First-principles data

compound	space group	theory	remark	harmonic average of the effective mass of holes over crystal directions [mₑ]
ordered Al2Se2.5S0.5	No. 8	HLE16	-	1.577
Rb2CaZn2S4	C2/m	HSE06	doubtful	0.854
Al4PAs2Sb	I-42m	LDA	-	0.267
MgCu2SiS2Te2	No. 42	LDA	-	0.468